The point defect Sr_Si in zircon (ZrSiO4) was studied in HSE (remark: this charge state isn't settled), where its minimum Sr–O interatomic distance in charge state +4 equals 2.37 Å, its off-centre displacement of the Sr atom at charge +4 equals 1.08 Å, its minimum Sr–O interatomic distance in charge state +3 equals 2.30 Å, its off-centre displacement of the Sr atom at charge +3 equals 0.96 Å, its minimum Sr–O interatomic distance in charge state +1 equals 2.26 Å and its off-centre displacement of the Sr atom at charge +1 equals 0.81 Å.
The point defect Sr_Li in LiNbO3-type TaLiO3 was studied in r²SCAN, where its minimum Sr–O interatomic distance in charge state +1 equals 2.28 Å and its off-centre displacement of the Sr atom at charge +1 equals 0.49 Å.